Calculated properties

| Formula | Space group | System | Functional | Result |
|---|---|---|---|---|
| Ga1 Na1 Te2 | I-42d, No. 122 | - | r2SCAN+rVV10 | mean surface energy of the equilibrium shape 0.37 J/m²; share of the equilibrium shape on its main form of face 51 %; flatness of the equilibrium shape 1; elongation of the equilibrium shape 1.05; sphericity of the equilibrium shape 0.94; formation energy of a 5 nm particle -0.590 eV per atom |
| Au2 Pt1 | P-3m1, No. 164 | face: (0 0 1) | DFT-r2SCAN | mean surface energy of the equilibrium shape 1.11 J/m²; flatness of the equilibrium shape 1.11; elongation of the equilibrium shape 1; sphericity of the equilibrium shape 0.92; formation energy of a 5 nm particle 0.164 eV per atom; share of the equilibrium shape on {0001} 23 % |